{"formula": "Ba2CuPd", "sg": "R3m", "xc": "DFT (PBEsol)", "ΔHf [eV atom⁻¹]": -0.29}